Calculations on Y4Sc2C3 (C2/m) with r²SCAN yield a ⟨d_NN⟩ (Y site, 3-fold coordination) of 2.472 angstrom.